Simulation summary

| Crystal | System | Theory | Remark | k<sub>B</sub> T² d ln k<sub>des</sub>/dT for the gaseous product at 250 °C [eV] | Base-10 logarithm of the Arrhenius A factor for release of the gaseous product from the surface, in s⁻¹, at 250 °C | 250 °C desorption rate constant of the gaseous product, as log10(k/s⁻¹) |
|---|---|---|---|---|---|---|
| methylated a-SiO<sub>2</sub> slab modeling SiOCH, bearing 2.8 Si-CH<sub>3</sub> groups and 1.4 OH groups per nm² | reaction OH* + MeSO3H → O3SMe* + H2O (MeSO3H = methanesulfonic acid), 1.45 nm² cell, gas at 10 Pa | transition-state theory on r2SCAN+rVV10 | not checked against measurements; one patch of a glass that a learned potential made; the slab may have a lower form | 0.28 | 14.2 | 11.6 |